Computed values

HfVP in P-62m by r2SCAN -> largest atomic moment 1.21 μB, magnetisation 0.34 T, size of the spin polarisation at Fermi level 43 %, lead of parallel spins over the best other order 36 meV per magnetic atom
tetragonal ZnMnGa4Se8 in P-4 by r2SCAN+rVV10 -> largest atomic moment 4.25 μB, magnetisation 0.00 T, lead of parallel spins over the best other order -8 meV per magnetic atom
monoclinic CuMn2O5 in C2/c by r2SCAN+U -> largest atomic moment 2.57 μB, magnetisation 0.75 T, lead of parallel spins over the best other order -52 meV per magnetic atom
orthorhombic Sr2GdCu3O7 in Pmmm by r2SCAN+U -> largest atomic moment 6.88 μB, magnetisation 0.00 T, size of the spin polarisation at Fermi level 0.00 %, lead of parallel spins over the best other order -41 meV per magnetic atom
orthorhombic Ba2YMn3O7 in Pmmm by r2SCAN (remark: the magnetic order is undecided) -> largest atomic moment 3.62 μB, magnetisation 0.22 T, size of the spin polarisation at Fermi level 11 %, lead of parallel spins over the best other order -43 meV per magnetic atom
Zr3Cd2O in P4132 by r2SCAN (remark: the magnetic order is undecided) -> largest atomic moment 0.09 μB, magnetisation 0.07 T, size of the spin polarisation at Fermi level 8 %, lead of parallel spins over the best other order 4 meV per magnetic atom
BaCaCrF7 in P21/c by r2SCAN+U (remark: the magnetic order is undecided) -> largest atomic moment 2.39 μB, magnetisation 0.25 T, lead of parallel spins over the best other order 0.0 meV per magnetic atom
orthorhombic Ce2FeO5 in Pnma by r2SCAN -> largest atomic moment 3.64 μB, magnetisation 0.00 T, lead of parallel spins over the best other order -105 meV per magnetic atom